HfSi₂ (Cmcm, No. 63), (010) surface, C49 structure, axes c < a < b, 21.9 Å slab, with a stepped cut in a cell of 3.64 × 7.31 Å, on one of the slab's two faces, for the Hf atom 1.41 Å below the outermost atom / r2SCAN meta-GGA / Bader charge: 1.43 e / minimum Hf-Si distance: 2.648 angstrom
SiO₂ (P3₁21, No. 152), (0001) surface, α-quartz structure, 16.2 Å slab, cut between atomic planes 0.54 Å apart, with O outermost on both sides, reconstructed in a cell of 4.91 × 8.51 Å, for the outermost O atom / r2SCAN meta-GGA (remark: may depend on the slab's thickness; the slab may have begun to change phase, so it may depend on the thickness) / Bader charge: -1.62 e / minimum O-Si distance: 1.61 angstrom
TiC (Fm3̄m, No. 225), (311) surface, 15.7 Å slab, cut between atomic planes 0.65 Å apart, with C outermost on one side and Ti on the other, reconstructed in a cell of 5.30 × 6.12 Å at 107°, on the side cut with Ti outermost, for the outermost Ti atom / r2SCAN meta-GGA (remark: may depend on the slab's thickness; r2SCAN probably overstates the clean faces' magnetism) / Bader charge: 1.33 e / minimum Ti-C distance: 2.011 angstrom / on-site magnetic moment m: 0.37 μB
NiSi (Pnma, No. 62), (100) surface, MnP-type structure, axes b < a < c, 15.3 Å slab, cut between atomic planes 0.87 Å apart, with Ni outermost on one side and Si on the other, reconstructed in a cell of 5.56 × 6.69 Å, on the side cut with Si outermost, for the outermost Si atom / r2SCAN meta-GGA (remark: r2SCAN probably overstates the clean faces' magnetism) / Bader charge: 0.27 e / nearest-neighbor Si-Si distance: 2.312 angstrom
Si (Fd3̄m, No. 227), (100) surface, uppermost Si atom of the reconstructed surface, 7.69 × 7.69 Å in-plane cell, 19.0 Å slab cleaved across a 1.36 Å interlayer gap / r2SCAN meta-GGA / Bader charge: 0.35 e / nearest-neighbor Si-Si distance: 2.332 angstrom
NaCl (Fm3̄m, No. 225), (211) surface, 16.0 Å slab model cleaved along a stepped path, 7.92 Å by 9.69 Å cell, Na atom 1.90 Å deeper than the atom nearest the vacuum / r2SCAN meta-GGA / Bader charge: 0.88 e / minimum Na-Cl distance: 2.648 angstrom
MgO (Fm3̄m, No. 225), (311) surface, 16.4 Å slab, with a stepped cut in a cell of 5.14 × 5.93 Å at 107°, for the O atom 0.45 Å below the outermost atom / r2SCAN meta-GGA (remark: may depend on the slab's thickness) / Bader charge: -1.64 e / minimum O-Mg distance: 1.868 angstrom
WSi₂ (I4/mmm, No. 139), (100) surface, tungsten atom 1.53 Å under the top atom of a C11b-type slab, 16.1 Å thick, cut with steps in a cell measuring 3.21 by 15.60 Å / r2SCAN meta-GGA / Bader charge: 0.15 e / minimum W-Si distance: 2.549 angstrom